* K2CoF6 in Fm-3m: r2SCAN+U theoretical E_gap 2.31 eV
* Y4AlSe3 in Pm-3m: r2SCAN theoretical E_gap 0.00 eV